First-principles data

[r2SCAN] tolovkite (IrSbS) (space group P213), (001) surface, 9.0 Å film: surface energy per unit area = 1.24 J/m^2
[r2SCAN] (010)-oriented FrCuAs surface (space group C2/m), 8.3 Å thick film: work function φ = 3.81 eV